Simulation summary

We ran PBEsol on the (11-20) surface of delafossite AgInO2 [R-3m] (8.2 Å film) and found that its mean nearest-neighbour distance is 2.063 Å, its separation of the film's two opposite outermost atomic planes is 6.570 Å and its minimum distance between any two atoms is 2.025 Å. When the MgZnO2(11-20) surface [No. 166] (9.0 Å thick layer) is calculated with PBEsol, the surface energy γ is 1.87 J m-2. When the Vac_{Se} (q = 0) defect in Sn2S3Se [No. 44] (24-atom host supercell) is calculated with PBE+D3(BJ), the theoretical widest gap in the density of states around E_F is 0.350 eV and the theoretical energy of the lowest unoccupied state relative to the highest occupied state is 0.350 eV. We ran r2SCAN on HfSn2N4 [No. 11] (remark: doubtful) and found that its directional harmonic mean hole mass ⟨1/m_h*⟩⁻¹ is 1.672 m0. When the Ga_{Se} (q = 0) defect in a sheet of Ga2SeS (32-atom host supercell) is calculated with HSE06 (remark: doubtful), the electron affinity χ is 4.95 eV. We ran PBE on a (110)-cut slab of Rh (metallic rhodium) (thickness of about 8 Å, with substitution of the outermost Rh by Cu) and found that its electron work function is 4.81 eV. When CrMnB8 [C2/m] is calculated with PBE, the formation energy from the elements is -0.29 eV per atom. We ran PBEsol on Al5Ga3As4Sb4 [No. 6] and found that its volume per atom is 25.9 A^3/atom. We ran PBE on the Ge_{Si} defect (site 3 of 4) in CoNi3Si4 [No. 6] (substitution level 1/16) (remark: doubtful: it includes the strain energy of another functional's geometry) and found that its substitution energy E_sub is 0.56 eV. We ran r2SCAN+D3(BJ) on the Se_{S} defect (site 1 of 2) in rhombohedral tungsten disulphide (substitution level 1/24) and found that its substitution energy E_sub is 0.59 eV. We ran r2SCAN on a neutral Al-on-Mg antisite in MgAl2 [P-3m1] (27-atom cell, Al-rich) (remark: doubtful: it includes the strain energy of another functional's geometry) and found that its E_form is -0.01 eV. When a 2D slab of InGaSe2 [No. 8] (1 ML) is calculated with optB86b-vdW, the valence band maximum below the vacuum level is 5.96 eV.